trigonal FeCo7Cu2Te2 (#164), (0001) surface / r2SCAN / E_vac − E_F 4.26 eV
rhombohedral KTaAs2 (#166) / r2SCAN / bulk elastic modulus 56 GPa
PdPt4Ag5F2 (P-3m1) / r2SCAN / theoretical density 13.63 g/cm³ / energy relative to the most stable decomposition products 66 meV atom⁻¹ / cohesion energy 3.96 eV per atom / density of states at the Fermi level 0.53 per eV per atom
monoclinic K3Na(SeO4)2 / HSE06 / calculated smallest direct band-gap energy E_g,dir 5.96 eV / calculated band gap with SOC 5.95 eV
orthorhombic YScS3 (#62) / HSE06 / calculated smallest direct band-gap energy E_g,dir 2.95 eV / calculated band gap with SOC 2.75 eV
trigonal Tl2CaSe2 (#164) / rev-vdW-DF2 / formation energy from the elements -1.04 eV per atom
Ac6WO12 (R-3) / r2SCAN / theoretical density 8.62 g/cm³ / cohesion energy 6.76 eV per atom
tetragonal Zr2CoGa8 (#123), (001) surface, sites: 2 / the study of adsorption in the RPA (on RPBE's orbitals and structures) / energy of on-top CO relative to the most favourable alternative site in the random-phase approximation -0.27 eV
Ni12Ge3Se2 (I-4m2) / r2SCAN+rVV10 / formation energy from the elements -0.23 eV per atom
Cu2SiSe2S (Cmc21) / HSE06 / calculated smallest direct band-gap energy E_g,dir 2.14 eV / calculated band gap with SOC 1.89 eV
cubic SiO2 (#230), face: (1 1 0) / r2SCAN / γ_(110) for the most stable termination 1.38 J/m²
triclinic NbMo3O8 (#1), (01-1) surface, slab: large / RPBE / energy of hydrogen adsorption with the revised Perdew–Burke–Ernzerhof (RPBE) functional -0.59 eV